Q: What does DFT-PBE give for RuPtCu2Al8 in C2?
A: The theoretical band gap is 0.00 eV.

Q: What does DFT (LDA) give for PbMoCSn in P3m1 (remark: doubtful: it includes the strain energy of another functional's geometry)?
A: The formation energy is 0.82 eV/atom.

Task: estimate the MACE-MPA-0 (machine-learned potential) result for InGaAl2O6 in Cm (-1% uniaxial strain along [100]).
Answer: volume 11.4 Å³/atom

Task: estimate the SevenNet-0 (machine-learned potential) result for Al5P2As3 in R3m.
Answer: lowest optical phonon at the zone centre (negative if imaginary) 54.69 cm⁻¹